DFT results

At the HSE06 level, C<sub>O</sub>–Sr<sub>Hf</sub> in monoclinic HfO<sub>2</sub> (#14) (charge -1, spin 1/2, on the O site with 3 Hf at a mean 2.08 Å, about C1 symmetry, nucleus: Sr with 6 O at 2.27 to 2.48 Å, part of the defect, 2.86 Å from the atom with the most spin) shows a ⁸⁷Sr quadrupolar coupling constant C<sub>Q</sub> of 70.1 MHz, an asymmetry parameter of the electric-field-gradient (EFG) tensor of 0.34, a site spin magnetisation (Voronoi-cell integration) of 0.003 electrons, a PAW-sphere s spin population of the atom of -0.001 electrons and a d-projected spin magnetization within the atom's PAW sphere of 0.001 electrons.
At the LAK + Landauer transport level, Ni at the Σ9 (221)[1-10] symmetric tilt boundary in body-centred cubic Mo (substituting for Mo, 1.12 solute atoms per nm²) (remark: the same calculation in r2SCAN missed its lab check on pure metals' clean boundaries; may not be converged) shows an impurity-induced excess boundary resistance (resistance × area) of -0.056 fΩ m², a resistance–area product (RA) of 0.889 fΩ m², an average reflection probability R of 50.6 % and a Landauer conductance per unit area of 0.5691 ×10¹⁵ S/m².
According to r2SCAN+rVV10, the reaction Si-O + HF → Si-F + H-O of one molecule with one Si-O bond in CaMgSi<sub>2</sub>O<sub>6</sub> with an amorphous structure (at one 1.67 Å bond picked as typical, with the attacked Si bonded to 4 O, and the leaving O to 2 Si and 1 Ca at angles of 88° and 111° to the bond, at the transition state) (remark: a learned potential made the glass; other bonds change too) has a distance between the attacked Si and the leaving O of 1.88 Å, a distance of the molecule's fluorine atom from the attacked silicon atom of 2.05 Å, a distance between the attacking molecule's fluorine and the transferring hydrogen of 1.66 Å and an interatomic distance between the departing O and the migrating H of 0.99 Å.
At the HSE06 level, Ni<sub>Al</sub> in Al<sub>7</sub>BN<sub>8</sub> (#8) (an ordered alloy, on the 4b site with 4 N neighbours at a mean 1.90 Å, with the pure elements as reservoirs) (remark: a hybrid suits this metal reservoir poorly; not checked against measurements) shows an energy of defect formation with the Fermi level at the gap centre of 3.70 eV, a thermodynamically stable charge state at E<sub>F</sub> = E<sub>VBM</sub> + E<sub>g</sub>/2 of -1 e, an E<sub>form</sub> at the VBM (q = +3) of 2.07 eV, an E<sub>form</sub> at the VBM (q = +2) of 2.33 eV, an E<sub>form</sub> at the VBM (q = 0) of 4.39 eV and an E<sub>form</sub> at the VBM (q = -1) of 6.22 eV.